Calculated properties

| Formula | Symmetry | System | Theory | Remark | Result | expt. |
|---|---|---|---|---|---|---|
| 6H-SZn | P6₃mc | - | DFT-r2SCAN | - | unit-cell edge length a 3.809 Å; lattice parameter c 18.69 Å | a = 3.82, c = 18.72 Å (6H) |
| Rb2MgMnF6 | Fm-3m | Au substituting for Mg, 1 in 4 | mBEEF | doubtful: it includes the strain energy of another functional's geometry | substitution energy E_sub 8.7 eV | - |